DFT results

Formula	Space group	Theory	Result
Cs2HfF4I2	#139	DFT (PBEsol)	shear modulus (Hill average) 3.23 GPa; Young's modulus (Hill average) 8.85 GPa
Pt5Co2Sn	#139	MACE-MPA-0 (machine-learned potential)	shear modulus (Hill average) 62.69 GPa; Young's modulus (Hill average) 171.0 GPa; elastic constant C11 290.7 GPa; elastic constant C12 188.6 GPa; elastic constant C13 171.8 GPa; elastic constant C33 248.0 GPa